Relaxed structures from a DFT study of an Al vacancy near the interface of pseudomorphic Al0.5Ga0.5N on GaN(0001)

They can include metastable forms and reference structures, such as a clean host or a free molecule. Learned potentials proposed many of the starting structures, and made any amorphous part.

A periodic cell (Al39Ga120N160, charge +2, net moment 1 μB), relaxed in r2SCAN:
319
Lattice="12.7344 0 0 0 11.0283 0 0 0 25.6158" pbc="T T T"
N 4.798 4.651 0.622
N 0.019 1.857 0.725
N 3.198 1.862 0.669
N 6.383 1.862 0.721
N 9.568 1.855 0.684
N 1.604 4.617 0.667
N 7.98 4.612 0.683
N 11.163 4.614 0.725
N 0.023 7.368 0.679
N 3.217 7.369 0.652
N 6.386 7.378 0.659
N 9.578 7.373 0.736
N 1.61 10.13 0.734
N 4.791 10.135 0.692
N 7.984 10.134 0.741
N 11.161 10.125 0.686
Ga 3.21 3.707 1.31
Ga 6.381 3.711 1.327
Ga 1.615 6.45 1.331
Ga 7.976 6.445 1.345
Ga 4.805 6.458 1.333
Ga 3.209 9.209 1.348
Ga 1.616 0.95 1.363
Ga 4.785 0.947 1.351
Ga 7.981 0.95 1.367
Ga 11.153 0.934 1.353
Ga 0.021 3.696 1.361
Ga 9.564 3.688 1.352
Ga 11.169 6.449 1.367
Ga 0.009 9.206 1.358
Ga 6.384 9.214 1.353
Ga 9.577 9.213 1.372
N 1.608 0.937 3.304
N 4.785 0.936 3.296
N 7.971 0.939 3.309
N 11.155 0.933 3.301
N 0.018 3.693 3.303
N 3.202 3.697 3.266
N 6.373 3.699 3.279
N 9.562 3.691 3.3
N 7.969 6.45 3.292
N 11.161 6.449 3.308
N 1.611 6.452 3.278
N 4.79 6.452 3.278
N 0.012 9.204 3.301
N 3.199 9.201 3.291
N 6.378 9.205 3.297
N 9.566 9.207 3.313
Ga 0.012 1.853 3.943
Ga 3.198 1.862 3.936
Ga 6.376 1.86 3.935
Ga 9.564 1.854 3.947
Ga 1.612 4.612 3.931
Ga 4.787 4.614 3.931
Ga 7.968 4.61 3.935
Ga 11.156 4.609 3.944
Ga 0.018 7.366 3.943
Ga 3.199 7.366 3.937
Ga 6.38 7.367 3.939
Ga 9.563 7.366 3.943
Ga 1.607 10.123 3.938
Ga 4.787 10.126 3.94
Ga 7.97 10.127 3.944
Ga 11.157 10.125 3.951
N 0.008 1.849 5.893
N 9.558 1.848 5.896
N 3.191 1.853 5.888
N 6.373 1.852 5.887
N 1.602 4.607 5.884
N 4.782 4.608 5.883
N 7.964 4.606 5.887
N 11.15 4.605 5.894
N 0.011 7.362 5.893
N 3.192 7.362 5.887
N 6.372 7.362 5.889
N 9.557 7.361 5.894
N 1.601 10.119 5.89
N 4.781 10.12 5.89
N 7.964 10.12 5.894
N 11.152 10.119 5.899
Ga 1.6 0.929 6.528
Ga 4.782 0.931 6.526
Ga 7.963 0.93 6.529
Ga 11.149 0.93 6.533
Ga 0.009 3.687 6.528
Ga 3.191 3.689 6.528
Ga 6.372 3.688 6.528
Ga 9.556 3.687 6.528
Ga 1.601 6.443 6.53
Ga 4.782 6.443 6.53
Ga 7.964 6.442 6.528
Ga 11.15 6.443 6.531
Ga 0.009 9.2 6.532
Ga 3.191 9.2 6.53
Ga 6.372 9.2 6.529
Ga 9.556 9.2 6.532
N 1.593 0.923 8.485
N 4.776 0.923 8.481
N 7.958 0.924 8.486
N 11.143 0.924 8.486
N 0.002 3.682 8.486
N 3.185 3.683 8.483
N 6.366 3.682 8.485
N 9.551 3.682 8.483
N 1.594 6.439 8.485
N 4.775 6.439 8.487
N 7.958 6.439 8.483
N 11.144 6.439 8.488
N 0.002 9.195 8.487
N 3.184 9.194 8.488
N 6.367 9.195 8.485
N 9.55 9.195 8.487
Ga -0.001 1.842 9.117
Ga 3.186 1.843 9.113
Ga 6.366 1.842 9.117
Ga 9.551 1.844 9.116
Ga 1.593 4.601 9.118
Ga 4.775 4.6 9.12
Ga 7.96 4.601 9.115
Ga 11.141 4.599 9.117
Ga 0.002 7.357 9.119
Ga 3.183 7.356 9.122
Ga 6.368 7.357 9.118
Ga 9.549 7.356 9.118
Ga 1.592 10.113 9.121
Ga 4.776 10.114 9.117
Ga 7.957 10.114 9.118
Ga 11.143 10.114 9.117
N 3.181 1.838 11.072
N 6.36 1.836 11.079
N 9.547 1.839 11.074
N 12.726 1.836 11.078
N 1.588 4.598 11.078
N 4.769 4.595 11.083
N 7.956 4.597 11.072
N 11.133 4.594 11.079
N 3.176 7.351 11.088
N 6.362 7.352 11.078
N 9.541 7.351 11.079
N 12.731 7.352 11.08
N 1.586 10.106 11.085
N 4.771 10.109 11.078
N 7.951 10.107 11.08
N 11.138 10.109 11.076
Ga 1.587 0.921 11.697
Ga 4.769 0.918 11.71
Ga 7.955 0.918 11.701
Ga 11.133 0.917 11.71
Ga 3.176 3.672 11.707
Ga 6.366 3.676 11.7
Ga 9.541 3.674 11.712
Ga 12.726 3.675 11.697
Ga 1.584 6.432 11.716
Ga 4.771 6.434 11.706
Ga 7.951 6.431 11.711
Ga 11.133 6.433 11.701
Ga 3.181 9.19 11.708
Ga 6.361 9.189 11.713
Ga 9.544 9.189 11.704
Ga 12.724 9.189 11.71
N 1.612 0.932 13.657
N 4.736 0.894 13.683
N 7.981 0.928 13.661
N 11.099 0.895 13.683
N 3.142 3.65 13.68
N 0.016 3.688 13.657
N 6.392 3.689 13.659
N 9.506 3.654 13.685
N 1.551 6.413 13.703
N 4.793 6.447 13.677
N 7.915 6.411 13.684
N 11.156 6.447 13.662
N 3.207 9.2 13.682
N 6.327 9.166 13.687
N 9.568 9.2 13.666
N 12.69 9.169 13.686
Al 1.579 4.579 14.245
Al 12.71 7.35 14.25
Al 3.175 1.829 14.252
Ga 6.362 1.833 14.265
Al 9.539 1.833 14.257
Ga 12.721 1.832 14.262
Ga 4.768 4.579 14.259
Al 7.949 4.594 14.262
Ga 11.128 4.59 14.267
Ga 3.175 7.346 14.274
Al 6.362 7.349 14.257
Ga 9.533 7.346 14.276
Ga 1.575 10.109 14.259
Al 4.776 10.107 14.259
Ga 7.948 10.103 14.275
Al 11.126 10.105 14.257
N 1.538 4.553 16.149
N 0.012 1.843 16.23
N 3.138 1.805 16.152
N 6.389 1.845 16.229
N 9.502 1.811 16.158
N 4.794 4.588 16.223
N 7.912 4.58 16.167
N 11.154 4.605 16.235
N 6.324 7.325 16.163
N 12.666 7.329 16.159
N 1.602 10.121 16.232
N 4.744 10.085 16.169
N 7.969 10.111 16.247
N 11.091 10.079 16.16
N 3.198 7.356 16.307
N 9.55 7.358 16.25
Ga 1.518 6.39 16.73
Al 1.579 0.919 16.783
Ga 4.763 0.919 16.792
Al 7.95 0.91 16.792
Ga 11.115 0.905 16.79
Ga 3.165 3.653 16.788
Al 6.365 3.663 16.792
Ga 9.523 3.663 16.796
Al 12.71 3.66 16.783
Al 4.806 6.39 16.762
Ga 7.924 6.423 16.827
Al 11.11 6.422 16.794
Al 3.177 9.226 16.752
Ga 6.352 9.165 16.819
Al 9.537 9.182 16.798
Ga 12.704 9.184 16.788
N 1.611 0.921 18.685
N 7.984 0.919 18.689
N 3.12 3.638 18.738
N 0.009 3.683 18.683
N 6.399 3.683 18.675
N 4.794 6.408 18.694
N 11.142 6.445 18.699
N 3.207 9.212 18.699
N 9.57 9.195 18.699
N 4.734 0.893 18.758
N 11.095 0.886 18.757
N 9.499 3.652 18.763
N 1.52 6.395 18.759
N 7.859 6.423 18.824
N 6.313 9.131 18.81
N 12.689 9.16 18.763
Ga 3.166 7.323 18.858
Al 3.166 1.823 19.32
Ga 6.375 1.84 19.324
Al 9.533 1.826 19.32
Ga 12.721 1.826 19.308
Al 1.571 4.554 19.297
Al 7.93 4.58 19.334
Ga 11.125 4.585 19.322
Ga 9.514 7.349 19.337
Al 12.689 7.346 19.306
Ga 1.569 10.111 19.311
Al 4.778 10.115 19.322
Ga 7.957 10.103 19.329
Al 11.118 10.098 19.325
Ga 4.766 4.538 19.388
Al 6.273 7.318 19.411
N 3.115 1.771 21.213
N 9.523 1.809 21.216
N 4.807 4.375 21.245
N 1.53 4.528 21.195
N 7.921 4.567 21.227
N 12.662 7.329 21.21
N 4.771 10.129 21.215
N 11.106 10.068 21.223
N 0.012 1.829 21.277
N 6.444 1.818 21.284
N 11.165 4.608 21.292
N 9.518 7.359 21.306
N 1.62 10.1 21.286
N 8 10.113 21.296
N 6.166 7.317 21.44
Ga 3.203 3.654 21.836
Al 6.366 3.654 21.838
Al 1.571 0.938 21.863
Al 7.987 0.914 21.869
Ga 11.12 0.897 21.865
Ga 4.791 0.997 21.852
Al 12.696 3.624 21.857
Ga 9.532 3.657 21.865
Ga 1.257 6.215 21.947
Ga 7.912 6.374 21.924
Al 11.07 6.421 21.865
Al 9.551 9.182 21.878
Ga 12.711 9.185 21.881
Ga 6.373 9.267 21.917
Al 3.234 9.518 21.966
N 4.894 7.025 22.114
N 4.937 6.654 23.507
N 0.054 3.712 23.744
N 6.444 3.711 23.739
N 11.208 6.466 23.749
N 4.756 0.928 23.81
N 11.123 0.909 23.82
N 1.637 0.953 23.752
N 8.021 0.963 23.76
N 3.161 3.68 23.797
N 9.538 3.669 23.821
N 1.593 6.434 23.786
N 6.373 9.24 23.847
N 9.608 9.223 23.766
N 12.716 9.184 23.824
N 3.238 9.26 23.767
N 7.97 6.426 23.853
Ga 4.819 4.607 24.261
Ga 3.232 7.398 24.331
Ga 0.011 1.853 24.403
Al 3.196 1.857 24.396
Ga 6.398 1.861 24.396
Al 9.569 1.855 24.41
Al 1.614 4.579 24.409
Al 7.983 4.6 24.415
Ga 11.162 4.606 24.401
Al -0.001 7.382 24.421
Al 6.472 7.432 24.404
Ga 9.595 7.375 24.416
Ga 1.583 10.148 24.426
Al 11.15 10.126 24.414
Al 4.818 10.159 24.437
Ga 8.011 10.158 24.422

A periodic cell (Al39Ga120N160, charge +1), relaxed in r2SCAN:
319
Lattice="12.7344 0 0 0 11.0283 0 0 0 25.6158" pbc="T T T"
N 1.616 4.595 0.649
N 0.034 7.342 0.649
N 3.24 7.329 0.627
N 6.383 7.326 0.629
N 0.024 1.833 0.719
N 3.204 1.833 0.669
N 6.387 1.822 0.729
N 9.568 1.822 0.682
N 4.809 4.596 0.678
N 7.99 4.577 0.694
N 11.171 4.588 0.723
N 9.582 7.345 0.73
N 1.62 10.098 0.702
N 4.79 10.095 0.659
N 7.976 10.094 0.722
N 11.162 10.1 0.675
Ga 1.619 0.913 1.343
Ga 4.785 0.903 1.337
Ga 11.16 0.907 1.341
Ga 0.035 3.676 1.344
Ga 3.202 3.673 1.316
Ga 6.397 3.667 1.346
Ga 9.578 3.658 1.349
Ga 1.625 6.428 1.304
Ga 4.809 6.423 1.335
Ga 7.98 6.417 1.333
Ga 11.182 6.428 1.347
Ga 0.017 9.177 1.327
Ga 3.212 9.169 1.319
Ga 6.376 9.167 1.321
Ga 7.985 0.907 1.358
Ga 9.578 9.185 1.355
N 1.611 0.911 3.292
N 4.787 0.907 3.289
N 7.975 0.911 3.305
N 11.158 0.912 3.295
N 0.024 3.672 3.295
N 3.202 3.671 3.274
N 6.382 3.67 3.295
N 9.568 3.667 3.3
N 1.615 6.43 3.264
N 4.794 6.426 3.281
N 7.971 6.426 3.287
N 11.166 6.428 3.297
N 0.015 9.182 3.282
N 3.2 9.175 3.273
N 6.378 9.176 3.278
N 9.568 9.185 3.303
Ga 0.017 1.832 3.931
Ga 3.199 1.834 3.929
Ga 6.379 1.829 3.933
Ga 9.568 1.829 3.943
Ga 1.613 4.594 3.925
Ga 4.79 4.588 3.929
Ga 7.975 4.588 3.935
Ga 11.162 4.589 3.934
Ga 0.023 7.346 3.928
Ga 3.2 7.344 3.927
Ga 6.383 7.344 3.934
Ga 9.568 7.344 3.931
Ga 1.609 10.099 3.923
Ga 4.788 10.097 3.927
Ga 7.97 10.098 3.933
Ga 11.161 10.103 3.937
N 0.009 1.834 5.887
N 3.192 1.836 5.885
N 6.374 1.833 5.888
N 9.559 1.833 5.895
N 1.603 4.594 5.882
N 4.783 4.592 5.884
N 7.966 4.591 5.889
N 11.152 4.591 5.889
N 0.012 7.348 5.884
N 3.193 7.347 5.882
N 6.374 7.347 5.887
N 9.559 7.346 5.887
N 1.602 10.104 5.881
N 4.782 10.103 5.883
N 7.964 10.103 5.888
N 11.152 10.104 5.891
Ga 1.6 0.914 6.524
Ga 4.781 0.914 6.525
Ga 7.964 0.913 6.529
Ga 11.151 0.915 6.529
Ga 0.01 3.673 6.525
Ga 3.191 3.673 6.525
Ga 6.373 3.672 6.528
Ga 9.559 3.673 6.529
Ga 1.601 6.429 6.526
Ga 4.782 6.429 6.528
Ga 7.966 6.429 6.528
Ga 11.151 6.43 6.526
Ga 0.01 9.186 6.525
Ga 3.191 9.185 6.526
Ga 6.372 9.185 6.528
Ga 9.557 9.185 6.527
N 1.592 0.918 8.484
N 4.775 0.917 8.482
N 7.957 0.917 8.488
N 11.143 0.918 8.485
N 0.001 3.676 8.485
N 3.184 3.675 8.482
N 6.366 3.675 8.487
N 9.55 3.676 8.485
N 1.592 6.432 8.482
N 4.774 6.432 8.486
N 7.957 6.432 8.484
N 11.142 6.433 8.485
N 0.001 9.189 8.482
N 3.183 9.189 8.484
N 6.365 9.189 8.484
N 9.549 9.189 8.486
Ga -0.001 1.837 9.121
Ga 3.185 1.838 9.12
Ga 6.364 1.836 9.124
Ga 9.55 1.838 9.121
Ga 1.593 4.595 9.119
Ga 4.773 4.594 9.123
Ga 7.958 4.595 9.122
Ga 11.141 4.594 9.121
Ga 0 7.352 9.119
Ga 3.182 7.351 9.123
Ga 6.367 7.352 9.122
Ga 9.547 7.35 9.123
Ga 1.59 10.108 9.121
Ga 4.775 10.109 9.121
Ga 7.955 10.107 9.124
Ga 11.142 10.108 9.119
N 3.18 1.842 11.08
N 6.355 1.839 11.087
N 9.542 1.841 11.08
N 12.725 1.839 11.083
N 1.587 4.598 11.077
N 4.765 4.597 11.085
N 7.951 4.599 11.081
N 11.131 4.595 11.084
N 3.172 7.354 11.084
N 6.359 7.356 11.08
N 9.537 7.352 11.085
N 12.727 7.355 11.077
N 1.582 10.111 11.083
N 4.769 10.113 11.08
N 7.945 10.109 11.086
N 11.134 10.112 11.078
Ga 1.586 0.923 11.711
Ga 4.765 0.919 11.727
Ga 7.949 0.921 11.714
Ga 11.131 0.921 11.718
Ga 3.175 3.678 11.723
Ga 6.358 3.68 11.716
Ga 9.538 3.678 11.722
Ga 12.728 3.68 11.709
Ga 1.58 6.434 11.72
Ga 4.767 6.437 11.713
Ga 7.944 6.434 11.726
Ga 11.132 6.437 11.709
Ga 3.176 9.195 11.712
Ga 6.354 9.19 11.727
Ga 9.54 9.193 11.711
Ga 12.723 9.192 11.719
N 1.612 0.946 13.67
N 4.731 0.905 13.702
N 7.971 0.94 13.674
N 11.095 0.907 13.689
N 0.018 3.702 13.667
N 3.142 3.666 13.696
N 6.381 3.701 13.677
N 9.501 3.664 13.695
N 1.543 6.421 13.691
N 7.905 6.42 13.699
N 4.788 6.458 13.671
N 11.153 6.458 13.667
N 3.2 9.216 13.671
N 6.317 9.173 13.701
N 9.561 9.213 13.671
N 12.687 9.18 13.69
Al 3.171 1.848 14.275
Ga 6.353 1.848 14.291
Al 9.533 1.842 14.27
Ga 12.72 1.845 14.277
Al 1.579 4.602 14.272
Ga 4.761 4.608 14.293
Al 7.941 4.601 14.28
Ga 11.128 4.601 14.277
Ga 3.165 7.361 14.28
Al 6.344 7.355 14.284
Ga 9.528 7.357 14.284
Al 12.714 7.359 14.265
Ga 1.578 10.118 14.282
Al 4.759 10.113 14.283
Ga 7.938 10.113 14.289
Al 11.123 10.115 14.266
N 3.138 1.837 16.179
N 9.494 1.822 16.17
N 0.011 1.865 16.241
N 1.548 4.585 16.174
N 7.902 4.585 16.186
N 11.153 4.619 16.241
N 6.295 7.332 16.193
N 12.671 7.343 16.164
N 3.18 7.383 16.243
N 1.601 10.14 16.248
N 4.721 10.091 16.192
N 11.08 10.098 16.165
N 6.376 1.871 16.261
N 4.786 4.637 16.266
N 9.543 7.373 16.251
N 7.955 10.128 16.259
Al 1.58 0.94 16.802
Ga 4.749 0.922 16.815
Al 7.94 0.926 16.811
Ga 11.117 0.923 16.802
Ga 3.167 3.691 16.823
Al 6.345 3.696 16.827
Ga 9.525 3.676 16.806
Al 12.722 3.689 16.799
Ga 1.557 6.444 16.804
Ga 7.914 6.436 16.83
Al 11.116 6.442 16.797
Al 4.725 6.459 16.836
Al 3.157 9.194 16.817
Ga 6.334 9.176 16.835
Al 9.528 9.198 16.806
Ga 12.7 9.198 16.797
N 7.968 0.937 18.713
N 1.619 0.974 18.701
N 0.024 3.712 18.697
N 6.366 3.724 18.74
N 11.131 6.461 18.693
N 3.176 9.22 18.723
N 9.554 9.215 18.704
N 4.728 0.903 18.784
N 11.096 0.911 18.766
N 3.162 3.694 18.805
N 9.503 3.658 18.769
N 1.504 6.429 18.759
N 7.865 6.42 18.813
N 4.704 6.499 18.758
N 6.301 9.135 18.825
N 12.671 9.193 18.758
Al 9.53 1.834 19.334
Al 3.176 1.865 19.34
Ga 6.355 1.853 19.341
Ga 12.724 1.862 19.33
Al 1.573 4.615 19.323
Al 7.949 4.59 19.349
Ga 11.135 4.608 19.328
Ga 9.518 7.361 19.337
Al 12.678 7.37 19.314
Ga 1.558 10.148 19.314
Al 4.741 10.105 19.331
Ga 7.934 10.103 19.343
Al 11.108 10.119 19.328
Ga 4.771 4.677 19.384
Al 6.272 7.305 19.391
Ga 3.074 7.392 19.484
N 9.507 1.794 21.228
N 3.174 1.89 21.238
N 7.978 4.542 21.238
N 1.586 4.638 21.217
N 12.653 7.364 21.204
N 4.706 10.065 21.224
N 11.074 10.099 21.221
N 0.029 1.892 21.293
N 6.388 1.871 21.306
N 11.185 4.62 21.29
N 9.55 7.363 21.302
N 7.929 10.074 21.31
N 1.579 10.192 21.279
N 4.944 4.816 21.428
N 6.201 7.102 21.374
Ga 1.627 6.547 21.747
Ga 12.693 9.208 21.848
Al 3.114 9.267 21.825
Ga 4.764 0.929 21.871
Al 7.952 0.898 21.869
Ga 11.138 0.919 21.864
Al 1.594 0.981 21.862
Ga 9.585 3.642 21.872
Al 0.024 3.716 21.859
Al 6.458 3.682 21.91
Ga 3.191 3.766 21.883
N 4.965 6.328 21.946
Ga 7.984 6.358 21.905
Al 11.141 6.438 21.861
Ga 6.288 9.135 21.894
Al 9.534 9.183 21.871
N 4.95 6.374 23.501
N 0.07 3.702 23.749
N 1.608 6.426 23.734
N 3.236 9.186 23.696
N 1.651 0.941 23.751
N 4.758 0.883 23.819
N 8.015 0.917 23.758
N 11.132 0.894 23.819
N 9.558 3.636 23.827
N 3.186 3.661 23.816
N 6.468 3.66 23.782
N 7.991 6.38 23.841
N 11.213 6.447 23.752
N 6.343 9.144 23.823
N 9.603 9.2 23.76
N 12.714 9.172 23.803
Ga 3.238 7.327 24.276
Ga 0.024 1.844 24.389
Al 3.201 1.83 24.395
Ga 6.401 1.806 24.406
Al 9.572 1.819 24.404
Ga 4.841 4.548 24.35
Al 1.619 4.605 24.369
Al 8.012 4.566 24.427
Ga 11.181 4.593 24.394
Al 6.445 7.327 24.352
Ga 9.606 7.349 24.404
Al 0.034 7.352 24.366
Ga 1.602 10.108 24.374
Al 4.785 10.091 24.387
Ga 7.986 10.097 24.395
Al 11.156 10.104 24.397

A periodic cell (Al39Ga120N160, charge +1), relaxed in r2SCAN:
319
Lattice="12.7344 0 0 0 11.0283 0 0 0 25.6158" pbc="T T T"
N 0.002 1.838 0.73
N 3.182 1.833 0.684
N 6.372 1.835 0.73
N 9.553 1.836 0.685
N 1.589 4.591 0.686
N 4.778 4.587 0.73
N 7.962 4.592 0.688
N 11.146 4.595 0.732
N 3.182 7.354 0.729
N 6.375 7.354 0.686
N 9.557 7.353 0.731
N 12.732 7.351 0.684
N 1.593 10.11 0.73
N 4.776 10.109 0.685
N 7.966 10.11 0.73
N 11.143 10.107 0.682
Ga 4.771 0.918 1.34
Ga 11.139 0.913 1.34
Ga 3.173 3.667 1.336
Ga 6.381 3.672 1.347
Ga 9.551 3.669 1.342
Ga 1.581 6.426 1.336
Ga 4.784 6.435 1.334
Ga 7.964 6.425 1.338
Ga 3.189 9.199 1.346
Ga 6.366 9.195 1.337
Ga 12.729 9.186 1.34
Ga 1.595 0.921 1.352
Ga 7.97 0.921 1.353
Ga 0.003 3.676 1.354
Ga 11.15 6.434 1.354
Ga 9.561 9.193 1.353
N 1.593 0.919 3.305
N 4.773 0.917 3.297
N 7.96 0.92 3.305
N 11.14 0.917 3.298
N 0.001 3.677 3.306
N 3.182 3.675 3.295
N 6.367 3.677 3.302
N 9.548 3.675 3.299
N 1.591 6.432 3.295
N 4.777 6.433 3.295
N 7.956 6.432 3.296
N 11.144 6.434 3.306
N 3.185 9.189 3.301
N 6.365 9.188 3.296
N 9.553 9.191 3.306
N 12.732 9.189 3.298
Ga 3.183 1.836 3.937
Ga 6.366 1.835 3.934
Ga 9.552 1.837 3.939
Ga 12.732 1.836 3.935
Ga 1.591 4.594 3.936
Ga 4.773 4.595 3.932
Ga 7.96 4.595 3.937
Ga 11.141 4.595 3.936
Ga 0 7.354 3.938
Ga 3.184 7.35 3.932
Ga 6.367 7.352 3.935
Ga 9.551 7.353 3.935
Ga 1.589 10.108 3.933
Ga 4.776 10.109 3.936
Ga 7.96 10.109 3.934
Ga 11.143 10.11 3.939
N 3.183 1.839 5.891
N 6.365 1.839 5.888
N 9.55 1.838 5.892
N 12.733 1.838 5.89
N 1.592 4.596 5.89
N 4.774 4.596 5.887
N 7.957 4.596 5.89
N 11.141 4.595 5.891
N 0 7.352 5.891
N 3.183 7.352 5.887
N 6.365 7.352 5.889
N 9.549 7.352 5.889
N 1.591 10.109 5.889
N 4.774 10.109 5.889
N 7.957 10.109 5.889
N 11.142 10.109 5.893
Ga 1.59 0.919 6.527
Ga 4.774 0.92 6.526
Ga 7.957 0.919 6.527
Ga 11.142 0.919 6.528
Ga 3.183 3.677 6.527
Ga 6.365 3.676 6.527
Ga 9.55 3.676 6.527
Ga 12.732 3.676 6.527
Ga 1.591 6.434 6.527
Ga 4.774 6.433 6.528
Ga 7.958 6.434 6.527
Ga 11.141 6.433 6.527
Ga -0.001 9.191 6.528
Ga 3.182 9.19 6.527
Ga 6.367 9.19 6.527
Ga 9.549 9.19 6.528
N 1.589 0.919 8.482
N 4.773 0.92 8.479
N 7.956 0.92 8.482
N 11.14 0.92 8.481
N 3.181 3.677 8.479
N 6.364 3.677 8.482
N 9.548 3.677 8.48
N 12.732 3.677 8.482
N 1.59 6.434 8.48
N 4.772 6.434 8.482
N 7.956 6.434 8.479
N 11.14 6.434 8.482
N 3.181 9.191 8.482
N 6.365 9.191 8.479
N 9.548 9.191 8.482
N 12.732 9.191 8.48
Ga 3.182 1.839 9.116
Ga 6.363 1.838 9.119
Ga 9.549 1.839 9.117
Ga 12.731 1.838 9.119
Ga 1.59 4.597 9.117
Ga 4.771 4.595 9.12
Ga 7.957 4.597 9.117
Ga 11.139 4.596 9.119
Ga 3.18 7.352 9.12
Ga 6.365 7.354 9.117
Ga 9.547 7.353 9.119
Ga 12.733 7.354 9.117
Ga 1.588 10.109 9.12
Ga 4.774 10.11 9.117
Ga 7.955 10.109 9.119
Ga 11.141 10.111 9.117
N 3.183 1.841 11.069
N 6.362 1.838 11.075
N 9.55 1.84 11.069
N 12.729 1.838 11.074
N 1.591 4.598 11.069
N 4.77 4.595 11.075
N 7.958 4.598 11.07
N 11.137 4.595 11.074
N 0 7.354 11.069
N 3.179 7.352 11.075
N 6.366 7.355 11.069
N 9.545 7.352 11.075
N 1.587 10.109 11.075
N 4.775 10.112 11.069
N 7.954 10.109 11.075
N 11.142 10.112 11.069
Ga 1.591 0.921 11.704
Ga 4.771 0.919 11.714
Ga 7.957 0.921 11.704
Ga 11.138 0.919 11.715
Ga 3.179 3.676 11.715
Ga 6.365 3.678 11.705
Ga 9.546 3.676 11.714
Ga 12.733 3.678 11.703
Ga 1.587 6.433 11.715
Ga 4.774 6.435 11.705
Ga 7.954 6.434 11.715
Ga 11.141 6.435 11.704
Ga 3.182 9.192 11.705
Ga 6.363 9.19 11.715
Ga 9.55 9.192 11.704
Ga 12.73 9.19 11.715
N 1.621 0.939 13.656
N 4.742 0.903 13.679
N 7.988 0.939 13.656
N 11.109 0.902 13.679
N 0.028 3.695 13.654
N 3.15 3.66 13.679
N 6.395 3.696 13.657
N 9.517 3.659 13.679
N 1.558 6.417 13.679
N 7.925 6.417 13.68
N 4.804 6.453 13.656
N 11.171 6.453 13.655
N 3.213 9.21 13.656
N 6.334 9.173 13.68
N 9.58 9.21 13.656
N 12.701 9.174 13.679
Al 3.182 1.84 14.261
Ga 6.366 1.841 14.274
Al 9.549 1.839 14.262
Ga 12.733 1.84 14.273
Al 1.589 4.596 14.259
Ga 4.773 4.598 14.274
Al 7.957 4.596 14.26
Ga 11.141 4.597 14.273
Ga 3.182 7.354 14.274
Al 6.364 7.354 14.263
Ga 9.55 7.355 14.272
Al 12.732 7.354 14.261
Ga 1.59 10.112 14.273
Al 4.773 10.112 14.26
Ga 7.958 10.112 14.273
Al 11.14 10.111 14.262
N 3.149 1.82 16.157
N 9.516 1.82 16.157
N 0.027 1.856 16.232
N 6.394 1.858 16.233
N 1.554 4.575 16.153
N 4.801 4.616 16.235
N 7.924 4.576 16.155
N 11.169 4.613 16.231
N 6.33 7.334 16.161
N 12.697 7.335 16.156
N 3.21 7.37 16.234
N 9.578 7.371 16.231
N 1.619 10.128 16.232
N 4.741 10.095 16.155
N 7.987 10.128 16.232
N 11.108 10.09 16.158
Al 1.594 0.923 16.796
Ga 4.766 0.918 16.803
Al 7.962 0.924 16.797
Ga 11.133 0.915 16.801
Al 0.001 3.678 16.795
Ga 3.171 3.674 16.798
Al 6.368 3.682 16.795
Ga 9.541 3.672 16.801
Ga 1.579 6.427 16.796
Al 4.774 6.437 16.799
Ga 7.949 6.428 16.795
Al 11.144 6.436 16.794
Al 3.187 9.196 16.793
Ga 6.357 9.19 16.796
Al 9.553 9.194 16.797
Ga 12.725 9.187 16.801
N 1.625 0.941 18.691
N 7.994 0.941 18.692
N 0.028 3.693 18.691
N 6.404 3.7 18.689
N 4.801 6.454 18.708
N 11.173 6.452 18.689
N 3.221 9.218 18.685
N 9.584 9.209 18.694
N 4.743 0.907 18.765
N 11.109 0.898 18.762
N 3.14 3.659 18.755
N 9.518 3.657 18.762
N 1.55 6.407 18.751
N 7.928 6.411 18.754
N 6.332 9.18 18.755
N 12.703 9.172 18.764
Ga 0.005 1.841 19.329
Al 3.178 1.84 19.328
Ga 6.376 1.848 19.332
Al 9.546 1.835 19.328
Al 1.58 4.591 19.324
Ga 4.776 4.607 19.345
Al 7.954 4.592 19.329
Ga 11.147 4.599 19.328
Al 12.727 7.348 19.324
Ga 3.184 7.356 19.34
Al 6.36 7.353 19.327
Ga 9.554 7.355 19.327
Ga 1.602 10.114 19.329
Al 4.771 10.112 19.328
Ga 7.965 10.115 19.331
Al 11.137 10.105 19.329
N 3.135 1.797 21.226
N 9.524 1.821 21.224
N 4.8 4.348 21.235
N 1.543 4.568 21.225
N 7.932 4.57 21.228
N 12.668 7.332 21.223
N 2.968 7.505 21.229
N 6.552 7.455 21.177
N 4.747 10.098 21.227
N 11.109 10.089 21.226
N 6.417 1.836 21.296
N 0.024 1.858 21.295
N 11.173 4.609 21.295
N 9.602 7.369 21.292
N 1.611 10.146 21.293
N 8.015 10.148 21.295
Al 1.58 0.931 21.874
Ga 4.774 0.924 21.861
Al 7.982 0.923 21.87
Ga 11.134 0.912 21.863
Ga 3.151 3.665 21.873
Al 6.402 3.658 21.878
Ga 9.549 3.666 21.864
Al 12.729 3.674 21.866
Ga 1.566 6.41 21.873
Ga 7.959 6.407 21.881
Al 11.143 6.417 21.875
Al 3.19 9.232 21.879
Ga 6.366 9.209 21.875
Al 9.56 9.191 21.865
Ga 12.726 9.185 21.861
N 1.623 0.939 23.766
N 4.744 0.901 23.825
N 8.004 0.942 23.766
N 11.11 0.897 23.825
N 3.14 3.647 23.831
N 0.035 3.694 23.763
N 6.415 3.689 23.771
N 9.521 3.654 23.827
N 1.548 6.407 23.829
N 7.944 6.408 23.833
N 11.181 6.448 23.767
N 3.222 9.222 23.77
N 6.343 9.185 23.831
N 9.592 9.208 23.762
N 12.703 9.167 23.823
N 4.813 6.447 23.985
Ga 0.002 1.84 24.395
Al 3.179 1.828 24.401
Ga 6.379 1.832 24.393
Al 9.554 1.836 24.402
Al 1.585 4.589 24.404
Ga 4.781 4.573 24.362
Al 7.965 4.59 24.406
Ga 11.149 4.594 24.396
Ga 3.173 7.362 24.36
Al 6.399 7.368 24.38
Ga 9.568 7.356 24.396
Al 12.728 7.35 24.401
Ga 1.592 10.114 24.394
Al 4.779 10.112 24.402
Ga 7.977 10.118 24.394
Al 11.143 10.107 24.398
